{"compound": "Ta2Al", "space_group": "I4/mmm, tetragonal", "method": "PET-OMat-S (machine-learned potential)", "volume [Å³/atom]": 17.5}
{"compound": "AlIn2N2P", "space_group": "P3m1, trigonal", "method": "MACE-MPA-0 (machine-learned potential)", "elastic constant C44 [GPa]": 22.79, "Poisson's ratio (Hill average)": 0.353, "Vickers hardness (empirical estimate) [GPa]": 4.780, "longitudinal speed of sound in a polycrystal [km/s]": 5.181, "transverse speed of sound in a polycrystal [km/s]": 2.468, "elastic Debye temperature [K]": 322.6}